DFT (PBEsol) predicts that monoclinic In3AlGa2P3As3 [Cm] (remark: doubtful: the gap is so narrow that the bands may be inverted) has a conduction-band effective mass of 0.04 mₑ. r2SCAN+D3(BJ)-ATM predicts that orthorhombic MgZnSnO4 [Imma] has a conduction-band effective mass of 0.26 mₑ. PBE+D3(BJ) gives a sheet of CdI2 [R3m] (3 layers) a conduction-band effective mass of 0.46 mₑ. rev-vdW-DF2 predicts that a sheet of orthorhombic WMoO6 [Pmn2_1] (thickness of 2 layers) has a conduction-band effective mass of 0.49 mₑ. PBE+D3 gives a sheet of rhombohedral In2SeS [R3m] (thickness of 4 layers) a conduction-band effective mass of 0.17 mₑ. GLLB-SC gives monoclinic HfSnGeSi3N8 [Pm] a conduction-band effective mass of 0.40 mₑ. DFT (PBE) gives monoclinic GeSiO4 [C2] a conduction-band effective mass of 0.64 mₑ. GLLB-SC predicts that monoclinic WMoS3Se [Pm] (remark: doubtful) has a conduction-band effective mass of 0.57 mₑ. PBE+D3(BJ) predicts that monoclinic SnGeSi2O8 [C2] has a conduction-band effective mass of 0.59 mₑ. DFT (PBEsol) predicts that monoclinic InGaAl2SeS5 [Pm] has a conduction-band effective mass of 0.37 mₑ. PBE+D3(BJ) predicts that a sheet of hexagonal InTe [P6_3/mmc] (1L) (remark: doubtful) has a conduction-band effective mass of 0.15 mₑ. PBE+D4 predicts that monoclinic In4TeSSe2 [Cm] (remark: doubtful: the gap is so narrow that the bands may be inverted) has a conduction-band effective mass of 0.06 mₑ. DFT (PBEsol) gives monoclinic In3Al2GaZn3O12 [Cm] a conduction-band effective mass of 0.23 mₑ. DFT (PBE) gives beta-Sn3N4 (remark: doubtful: the gap is so narrow that the bands may be inverted) a conduction-band effective mass of 0.10 mₑ. PBE+D3(BJ) gives a sheet of 3R-MoSe2 (thickness of 3 layers) a conduction-band effective mass of 0.67 mₑ. DFT-LDA predicts that triclinic SiGe3N4O2 [P1] has a conduction-band effective mass of 0.39 mₑ. DFT (PBEsol) gives monoclinic TaNb3N4 [C2] (remark: doubtful) a conduction-band effective mass of 0.50 mₑ. DFT-LDA gives triclinic Ca4Hf3SnO12 [P-1] a conduction-band effective mass of 0.53 mₑ. r2SCAN+D3(BJ) gives monoclinic Al3Ga3AsP5 [Cm] (remark: doubtful) a conduction-band effective mass of 0.36 mₑ. DFT (r2SCAN) gives orthorhombic Li6SbAs [Amm2] a conduction-band effective mass of 0.30 mₑ. DFT (PBE) predicts that tetragonal ScGaAl2N4 [P4mm] (remark: doubtful) has a conduction-band effective mass of 0.24 mₑ. PBE+D3(BJ) predicts that a sheet of rhombohedral Sb2Te3 [R-3m] (thickness of 3 layers) (remark: doubtful: the gap is so narrow that the bands may be inverted) has a conduction-band effective mass of 0.09 mₑ. DFT-LDA predicts that monoclinic Li12Cl9IBr2 [C2/m] has a conduction-band effective mass of 0.43 mₑ. DFT (PBEsol) predicts that rhombohedral InGa2AlS6 [R3] has a conduction-band effective mass of 0.11 mₑ. RPBE gives tetragonal Pb5S4Se [I4/mmm] (remark: doubtful: the gap is so narrow that the bands may be inverted) a conduction-band effective mass of 0.12 mₑ. DFT-LDA gives monoclinic ZnSiN2 [P2_1/c] a conduction-band effective mass of 0.33 mₑ. DFT (r2SCAN) gives monoclinic Ga3AlN2P2 [Cm] a conduction-band effective mass of 0.17 mₑ. DFT (r2SCAN) predicts that ScInN2 [Pmmn] (remark: doubtful) has a conduction-band effective mass of 0.75 mₑ. PBE+D4 predicts that triclinic In2AlP3 [P1] has a conduction-band effective mass of 0.11 mₑ. rSCAN predicts that cubic CsRbScTlCl6 [F-43m] has a conduction-band effective mass of 1.78 mₑ. rev-vdW-DF2 predicts that monoclinic SnGeBi4Te8 [C2/m] has a conduction-band effective mass of 0.12 mₑ. r2SCAN+D3(BJ)-ATM gives hexagonal AlI3O9 [P6_3] a conduction-band effective mass of 0.80 mₑ.